We ran DFT-r2SCAN on the C interstitial solute at the 64° (8 -9 1 12)/(3 2 -5 -18) asymmetric GB in hcp-Ru (site ranked 66 of 106 from the most stable by a learned potential, 0.8 solute atoms per nm²) (remark: not checked against measurements) and found that its segregation energy from its most stable site in bulk Ru (negative if bound) is -0.63 eV.